crystal	space group	system	functional	result
GaInLaY	-	(110) slab, about 8 Å thick, with Sn for the outermost In	GGA-PBEsol	density of states within about 0.2 eV of the Fermi energy 0.849 states/eV per atom
tetragonal AuIrTi4(110) surface	P4/mmm, no. 123	6.4 Å film	LDA	density of states within about 0.2 eV of the Fermi energy 1.536 states/eV per atom
tetragonal Cl5Cs2Zn	P4/mmm, no. 123	-	SevenNet-l3i5 (machine-learned potential)	compression modulus 10 GPa
triclinic Hf5N4Ti2Zr	P1, no. 1	B-for-N substitution (next to 3 Hf, 2 Ti and 1 Zr), 1 in 12	GGA-PBEsol	density of states within about 0.4 eV of the Fermi energy 0.478 states/eV per atom